Calculated properties

compound  symmetry  case  functional  remark  result
ordered Ga0.875Al0.125As  No. 216  interstitial Si (Si_i), chemically ordered alloy, elemental reservoirs (Δμi = 0 for all species)  rev-vdW-DF2 with HSE06 band edges  a lower state may be missing; not checked against measurements  formation energy (EF = Eg/2) 3.56 eV; stable charge state q at midgap EF 2 e
single interstitial Ag atom in a-AlN  -  average of the lowest-energy sites of the cells  r2SCAN+rVV10 on r2SCAN geometries  not checked against measurements; a learned potential made the glass  (-/+) defect level above the top of the valence band 1.82 eV
α-cristobalite SiO2(101) slab bearing 4.9 single silanols (≡Si-OH) per square nanometer of surface  -  band of the Si-O stretch of OH bonded to Si (one mode per cell) at the reacting site after the step Zr-O-H* + Hf(NMe2)4 → Zr-O-Hf(NMe2)3* + HNMe2 (earlier: ZrCl4 binds at O-H and loses Cl as HCl, then H2O replaces the grafted group's Cl with OH, releasing HCl (three times)), A_cell = 1.6 nm²  r2SCAN+rVV10  the product may have lower forms  average interatomic distance in the bonds that stretch 1.604 Å; Cartesian IFC between the bonded atoms in the bond direction 29.2 eV/Å²; fraction of the band's vibrational character from the assigned motion 59 %
bare anatase TiO2(101) slab  -  ordered monolayer of the carboxylic acid C7H5F9O2 (R-COOH → RCOO* + H*, R = 1H,1H,2H,2H-perfluorohexyl, H* on a surface anion), 3.45 molecules/nm², 2 per cell  BEEF-vdW on rev-vdW-DF2 geometries  not checked against measurements  monolayer formation energy per molecule from the uncoated substrate and the vapor (negative values favorable) -1.36 eV